At the DFT (PBEsol) level, Y$_2$AlInN$_4$ (space group R3m, #160) shows an elastic-constant Debye temperature T$_D$ of 554.5 K.
At the r2SCAN meta-GGA level, ordered Ge$_{0.125}$Si$_{0.875}$ (space group Pm, #6) (in the SnSi$_7$ lattice) shows an elastic-constant Debye temperature T$_D$ of 581.3 K.
According to DFT-LDA, orthorhombic CaCl$_2$ (space group Pnnm, #58) has an elastic-constant Debye temperature T$_D$ of 239.1 K.
At the DFT (PBEsol) level, PdCoOSe (space group R3m, #160) shows an elastic-constant Debye temperature T$_D$ of 294.7 K.
At the DFT (PBEsol) level, Mg3CdZn2S6 (space group P3m1) shows an elastic-constant Debye temperature T$_D$ of 305.0 K.
According to DFT (PBEsol), Li$_2$RhAl (space group F$\bar{4}$3m, #216) has an elastic-constant Debye temperature T$_D$ of 415.2 K.
In the lab, WC (P-6m2) shows a Debye temperature of 453 K. At the DFT (PBEsol) level, WC (space group P6$_3$mc, #186) shows an elastic-constant Debye temperature T$_D$ of 317.9 K.
In the lab, CdTe (sphalerite, F-43m) shows a Debye temperature of 158 K (best fit to thermal property data). At the PBE+D3 level, wurtzite CdTe shows an elastic-constant Debye temperature T$_D$ of 149.2 K.
According to r2SCAN meta-GGA, Cd$_5$MgS$_5$Se (space group P31m, #157) has an elastic-constant Debye temperature T$_D$ of 222.4 K.
At the DFT (PBE) level, TiSiC2 (space group P3m1) shows an elastic-constant Debye temperature T$_D$ of 686.1 K.
According to PET-MAD-S 1.6 (machine-learned potential), ordered Sn$_{0.5}$Ge$_{0.25}$Si$_{0.25}$ (space group Pmm2, #25) has an elastic-constant Debye temperature T$_D$ of 260.4 K.
At the DFT (PBE) level, Na4SbNbAs4 (space group #23) shows an elastic-constant Debye temperature T$_D$ of 168.5 K.